DFT results

| formula | symmetry | functional | calculated bandgap energy [eV] |
|---|---|---|---|
| PtWSe3 | P21 | r2SCAN+rVV10 | 0.0 |